tetragonal ordered CsBr0.5I0.5 (P4/mmm) / BLYP / mean electron mass 0.37 electron masses
rhombohedral MgTiO3 (R3m) / r2SCAN / mean electron mass 0.47 electron masses
Na5LiS6 (Amm2), -2.25% biaxial strain in the (001) plane, other dimensions held / LDA / mean electron mass 0.33 electron masses
pyrite-type HAlO2, under uniaxial strain of +0.8% in the [001] direction / LDA / mean electron mass 0.38 electron masses